Computed values

We ran HSE06 on a neutral phosphorus self-interstitial (P_i) in ordered Ta0.5Nb0.5P (Pc) (32-atom simulation cell) and found that its calculated energy gap between occupied and unoccupied states is 0.000 eV.
We ran vdW-DF-cx on NbRb2Cl4Br2 (I4/mmm) and found that its stiffness matrix element C33 is 29.63 GPa, its stiffness matrix element C44 is 13.86 GPa, its Poisson's ratio (Hill) is 0.264, its vL (polycrystal) is 2.998 km s⁻¹, its transverse wave speed cT in a polycrystalline solid is 1.698 km s⁻¹ and its elastic Debye temperature θD is 185.0 K.